Calculated properties

With the study of adsorption in HSE06 (starting from r2SCAN's structures), we obtain for a (101)-oriented surface of HfPZr (#62) an E_ad of H using HSE06 of -1.416 eV.